DFT results

| Crystal | Space group | Theory | Remark | Surface energy [J/m²] |
|---|---|---|---|---|
| zinc rhodate(111) surface | Fd-3m, #227 | DFT (r2SCAN) | may be polar | 1.82 |
| In2NbTi3C2(0001) surface | P3m1, #156 | DFT (r2SCAN) | - | 1.85 |